## GaInO₃ (R-3, no. 148), In vacancy defect
r2SCAN with HSE06 band edges results
remark: further charges may be stable
(2+/1+) thermodynamic transition level above the valence band edge: 1.26 eV
(2+/1+) thermodynamic transition level below the conduction band edge: 2.16 eV
(1+/2-) thermodynamic transition level above the valence band edge: 1.70 eV
(1+/2-) thermodynamic transition level below the conduction band edge: 1.71 eV
(2-/3-) thermodynamic transition level above the valence band edge: 2.27 eV
(2-/3-) thermodynamic transition level below the conduction band edge: 1.15 eV

## AlPO₄·2H₂O(001) (P2₁/c, no. 14), outermost layer a half layer of H, subsurface O, from the bulk band edges
HSE06 hybrid DFT results
ionization potential: 9.04 eV

## BaSF (C2/m, no. 12), O incorporated on the F sublattice
r2SCAN with HSE06 band edges results
remark: further charges may be stable
no. of unpaired electrons for defect charge 0: 1
no. of unpaired electrons for defect charge -1: 0.00

## Sr₂P₂Se₆ (R-3, no. 148)
r2SCAN+rVV10 results
exfoliation energy per unit area: 14.6 meV Å⁻²
exfoliation energy E_exf: 61 meV per atom
monolayer ionization energy: 6.20 eV
monolayer electron affinity: 3.42 eV